Simulation summary

Within r²SCAN, a-Ru$_{50}$Ta$_{50}$ (non-spin-polarized) (remark: not checked against measurements; a learned potential made the glass; rough, from one cell) is found to have a bulk modulus of 250 GPa.
Within r²SCAN, a-TaC (non-spin-polarized) (remark: not checked against measurements; a learned potential made the glass; rough, from one cell) is found to have a bulk modulus of 240 GPa.
a-WN (non-spin-polarized) was studied in r²SCAN (remark: not checked against measurements; a learned potential made the glass; rough, from one cell), where its bulk modulus equals 280 GPa.